Computed values

AM05 run on MoNV (No. 129) finished: DOS within ~0.2 eV of E_F = 0.588 states/eV per atom
PBEsol run on HfPdSi2Zn (No. 119) finished: room-temperature resistivity = 38.2 μΩ·cm
PBEsol+D3(BJ) run on zinc blende BeS, under 1.5 GPa finished: calculated lowest direct bandgap = 5.665 eV
rVV10 run on Mo3S3Se2Te (No. 156) (remark: without LO-TO splitting) finished: highest Γ-point phonon frequency = 422 cm⁻¹
PBEsol run on Ca3Sb2 (No. 164) finished: theoretical density = 3.795 g/cc, mean nearest-neighbour distance = 3.141 Å, a-axis length = 5.217 Å, unit-cell parameter c = 6.753 Å, avg. 1NN shell distance (Ca site) = 3.343 Å
PBEsol run on B2HfRu2 (No. 139), under 12 GPa finished: mean atomic volume = 11.4 Å³ per atom
MACE-MPA-0 (machine-learned potential) run on NbRbSe4Tl2 (No. 121), under 3 GPa (remark: without LO-TO splitting) finished: highest Γ-point phonon frequency = 298 cm⁻¹
PET-OMAD-S (machine-learned potential) run on AgNa2Sn (No. 216) finished: incompressibility = 36 GPa
PBEsol run on chalcopyrite-type BeP2Si (remark: without LO-TO splitting) finished: highest Γ-point phonon frequency = 606 cm⁻¹
evGW@r2SCAN run on Na2LaBiTeS3 (Pm) finished: calculated lowest direct bandgap = 3.297 eV
HSE06 run on Ba2GeSe4 (No. 11) finished: ΔE_f = -1.54 eV atom⁻¹
r2SCAN run on Rb2S2Te (No. 36), +3% biaxial strain parallel to (001), zero out-of-plane strain finished: softest optical mode frequency at q = 0 (negative if unstable) = 34.63 cm⁻¹, direction-averaged optical dielectric constant = 4.341, long-wavelength refractive index n_∞ averaged over polarisation directions = 2.084
PBEsol run on BrCa4HN2 (No. 166) (remark: without LO-TO splitting) finished: highest Γ-point phonon frequency = 795 cm⁻¹
LDA run on Zn2SeTe (R3m) finished: mean atomic volume = 28.1 Å³ per atom
SevenNet-l3i5 (machine-learned potential) run on MgP2Zn2 (No. 164) finished: ΔE_f = -0.39 eV atom⁻¹
PET-MAD-S 1.6 (machine-learned potential) run on PRuSe (No. 14), under 6 GPa finished: softest optical mode frequency at q = 0 (negative if unstable) = 132.3 cm⁻¹
optB86b-vdW run on Heusler MnPd2Ge (Fm-3m) finished: calculated electronic band gap = 0.00 eV
r2SCAN+rVV10 run on Mo4S3SeTe4 (No. 156), -0.8% (0001) biaxial strain finished: softest optical mode frequency at q = 0 (negative if unstable) = 15.87 cm⁻¹
PBEsol run on GeSe5Sn4 (No. 79) finished: elastic constant C44 = 8.26 GPa, Poisson's ratio (Hill) = 0.294
HSE06 run on GeLa2MoO8 (No. 82) finished: calculated electronic band gap = 4.06 eV
PET-OMat-S+D3(BJ) (machine-learned potential) run on HfZrTiS6 (P3m1), +1.5% uniaxial strain along [11-20] finished: total energy per atom referenced to zero strain = 1.782 meV/atom, axial stress under uniaxial loading (tensile positive) = 1.846 GPa
LDA run on CdMgSSe (No. 25) finished: mean atomic volume = 24.4 Å³ per atom
optB86b-vdW run on zinc blende CdSe (No. 216), +3% axial strain in the [110] direction finished: total energy per atom referenced to zero strain = 3.044 meV/atom, axial stress under uniaxial loading (tensile positive) = 1.122 GPa
PET-OMat-S (machine-learned potential) run on AgIrLa2 (No. 11) finished: incompressibility = 51 GPa